First-principles data

AlB3N3P (Amm2, #38) was studied in GGA-PBEsol, where its D(E) averaged from about 0.2 eV below to about 0.2 eV above EF equals 0.167 states/eV per atom.

Within HSE, CaIrNi (Imma) (remark: doubtful: the k-mesh, or the interpolation on it, may be too coarse) is found to have a D(E) averaged from about 0.2 eV below to about 0.2 eV above EF of 0.438 states/eV per atom.

NiPtCuAl3 (Pmm2, #25) (pressure: 7.5 GPa) was studied in HSEsol, where its D(E) averaged from about 0.2 eV below to about 0.2 eV above EF equals 0.268 states/eV per atom.

Within SG4, AgAl (Cmcm, #63) is found to have a D(E) averaged from about 0.2 eV below to about 0.2 eV above EF of 0.271 states/eV per atom and an average electron speed at the Fermi level of 10.68 10⁵ m/s.

Within r²SCAN, Sc3Mn2IrSnGe2 (Amm2) (+4.5% uniaxial strain along [010]) is found to have a D(E) averaged from about 0.2 eV below to about 0.2 eV above EF of 0.416 states/eV per atom, a spin polarization around the Fermi energy of -2.81 % and a highest spin moment of any atom of 3.621 μ_B.

Zr4N3 (C2/m, #12) was studied in r²SCAN, where its D(E) averaged from about 0.2 eV below to about 0.2 eV above EF equals 0.359 states/eV per atom, its G_VRH equals 112.2 GPa, its VRH-averaged elastic modulus E equals 285.8 GPa, its Voigt-Reuss-Hill Poisson ratio ν_VRH equals 0.273, its longitudinal sound velocity vl (polycrystalline) equals 7.185 km s⁻¹ and its shear sound speed (polycrystalline) equals 4.014 km s⁻¹.

TaAu2Cu (P4/mmm, #123) was studied in GGA-PBEsol, where its D(E) averaged from about 0.2 eV below to about 0.2 eV above EF equals 0.503 states/eV per atom and its average electron speed at the Fermi level equals 6.450 10⁵ m/s.

Pd2Pb (P63/mmc) (+2% biaxial strain in the (0001) plane) was studied in GGA-PBEsol (remark: doubtful: the average over energy may be far from the value at the Fermi level itself, and can even change the other way), where its D(E) averaged from about 0.2 eV below to about 0.2 eV above EF equals 0.497 states/eV per atom.